Calculated properties

Formula; System; Theory; Shortest bond from adsorbate As to surface Ru [Å]
AsH3 on H-precovered Ru(0001) at one monolayer, H in fcc hollows; molecularly adsorbed at 0.99 per nm²; RPBE; 2.61